## Bi2AsS2 in C2/m
HSE06 hybrid DFT results
calculated smallest direct band-gap energy Eg,dir: 0.62 eV

## Mn3Si2Se6 in P-31c
r2SCAN+rVV10 results
modulus of rigidity: 30 GPa
modulus of elasticity in tension: 75 GPa

## Ca₃Sb₂Te₂S₄ in R3̄m
HSE06 hybrid DFT results
calculated band gap: 1.5 eV

## Mg2HgCdS4 in I-42m
r2SCAN meta-GGA results
atomic volume: 24 Å³/atom

## BaGe₃O₄ in P6̄2c
QSGW with the vertex results
vertex-corrected QSGW band gap: 4.22 eV
lowest direct QP bandgap (QSGW incl. vertex correction): 4.22 eV

## BaAg2 in P6/mmm, (11-22) surface
r2SCAN meta-GGA results
workfunction: 2.6 eV

## intermetallic Ce₂Ni₅Cu₅(001) slab in Pmmm
RPBE results
H adsorption energy (RPBE): -0.58 eV
E_ads of CH₃ (RPBE): 0.25 eV
RPBE adsorption energy of H relative to that of CH₃: -0.83 eV

## Sr2Pd6Ge in C2/m
r2SCAN meta-GGA results
bulk modulus: 101 GPa